Calculated properties

With RPBE on rescaled r2SCAN geometries, we obtain for a sulfur interstitial (S_{i}) in W [Im-3m, No. 229] (p(H2S) = p(H2) = 1 bar, assuming no compound formation) (remark: not checked against measurements) a log10 of the solubility in S atoms per host atom (100 °C) of -85.7, a log10 of the solubility in S atoms per host atom (400 °C) of -48.6 and a log10 of the solubility in S atoms per host atom (800 °C) of -31.3.